compound  method  interface separation energy [J/m²]  d$_{min}$ (film–substrate) [Å]  potential step due to the interface dipole [eV]
B1 lithium fluoride (100) on orthorhombic calcium scandate (100)  r2SCAN+rVV10  0.573  1.97  0.0375